Computed values

When a rock salt PbSe(001) slab (Fm-3m, #225) (film thickness 15.3 Å) is calculated with HSE03, the computed bandgap energy is 0.97 eV. In the lab, bulk PbSe (rocksalt, Fm-3m) shows a band gap of 0.26 eV (direct).
When a BeMgO2(11-20) slab (P3m1, #156) (film thickness 7.6 Å) is calculated with HSE06@PBE, the computed direct band gap is 5.014 eV.
We ran PBEsol on a Cd3HgZnTe5(010) slab (Cm, #8) (film thickness 4.5 Å) and found that its electron affinity χ is 3.44 eV.
We ran r²SCAN0 on alpha-AlF3 (R-3c, #167) and found that its computed widest gap in the density of states around EF is 11.61 eV and its computed highest occupied to lowest unoccupied eigenvalue gap is 11.61 eV. Experiment gives it a band gap of 11.0 eV (approximate value).
When the (0001) surface of Mg3Cd (P63/mmc) (10.1 Å film) is calculated with PBE, the E_vac − EF is 3.83 eV.
When tin incorporated on the gallium sublattice (Sn_Ga) in Ir4In5Ga3 (P-43m, #215) (1-in-6 replacement) is calculated with TPSS (remark: doubtful: it includes the strain energy of another functional's geometry), the substitution energy is -0.10 eV.
We ran LDA on a 2D sheet of ZrSn2S6 (C2/m, #12) (1L) and found that its electron affinity χ is 5.93 eV.
We ran revPBE on FeCoNi (I4mm) and found that its electronic DOS in a window of about ±0.2 eV centered on the Fermi energy is 1.067 states/eV per atom, its mean Fermi speed is 2.740 10⁵ m/s, its spin polarisation in the vicinity of the Fermi level is -68.10 % and its maximum spin magnetic moment on a single atom is 2.558 Bohr magnetons.
We ran PET-OMAD-S (machine-learned potential) on Au2TlGa3 (Fmm2) and found that its ΔHf is -0.07 eV/atom.
When CdNiTiTe4 (R3m, #160) is calculated with rev-vdW-DF2, the ΔHf is -0.26 eV/atom.
When a (10-10) film of CdSe (about 15 Å thick, with Te for the outermost Se) is calculated with PBEsol, the computed direct band gap is 0.594 eV.
We ran PBEsol on SiGe (I-4m2, #119) and found that its cell volume per atom is 21.4 Å³ per atom.